Simulation summary

formula  symmetry  system  method  remark  γ_surf [J/m^2]
Ti2TaNbC3  R3m  (11-20) surface, 4.6 Å film  r2SCAN+SOC  doubtful: it includes the strain energy of another functional's geometry  3.37
KSnH  Ama2  (100) surface, 14.0 Å film  sX-LDA  doubtful: it includes the strain energy of another functional's geometry  0.48
Cr₂FeSe₄  C2/m  (110) surface, 13.6 Å thick  DFT-LDA  doubtful: it includes the strain energy of another functional's geometry  1.00
BiAu₂Y₂  P4/mbm  (101) surface, 10.3 Å thick  r2SCAN meta-GGA  -  1.02
BiZr₂Sc  Cmcm  (110) surface, 8.3 Å thick  SG4  doubtful: it includes the strain energy of another functional's geometry  1.73
IrN2  P21/c  (001) surface, 9.3 Å film  DFT-LDA  doubtful: it includes the strain energy of another functional's geometry  1.80
PdNb₆Ta₅  Immm  (001) surface, 6.9 Å thick  r2SCAN meta-GGA  -  2.74
Pt₆Y₂Si  C2/m  (110) surface, 9.5 Å thick  vdW-DF3-opt1  doubtful: it includes the strain energy of another functional's geometry  2.04